Q: What does r2SCAN meta-GGA give for Dy2Rh3Si5 [C2/c] (remark: 4f moments left out)?
A: The total magnetic moment per atom is 0.00 Bohr magnetons per atom.